| Formula | Symmetry | Case | Method | Result |
|---|---|---|---|---|
| (001)-oriented ScPd surface | Cmcm | 8.9 Å film | r2SCAN+D3(BJ)-ATM | workfunction 3.85 eV |
| Sn2PtSe6 | P-31m | point defect Br_Se, 1 in 18 | r2SCAN+rVV10 | a 6.556 angstrom; c-axis lattice parameter 6.100 angstrom; average distance from the dopant site to its 3 nearest neighbors 2.873 angstrom; ΔV/V (per-atom volumes) -0.030 % |